Task: estimate the hybrid DFT (HSE06) result for the potassium lithium bromide KLiBr2 in Cmcm, orthorhombic.
Answer: calculated widest gap near the Fermi level 5.507 eV and calculated gap between filled and empty levels 5.507 eV